Simulation summary

tetragonal CuMn2InS4 (#121) by DFT (r2SCAN) -> cell volume per atom 21.2 Å3/atom
Be2Zn2STe3 (Pmm2), at 1.5 GPa by DFT (r2SCAN) -> cell volume per atom 22.7 Å3/atom